DFT results

With PBEsol+D3(BJ), we obtain for monoclinic ordered Ba₀.₅Sr₀.₅O₂ (space group C2/m) an elastic Debye temperature of 329.7 K. Calculations on tetragonal Ti₅Nb₄Ir (space group P4/mmm) with PET-OMAD-S (machine-learned potential) yield a formation energy of -0.16 eV per atom.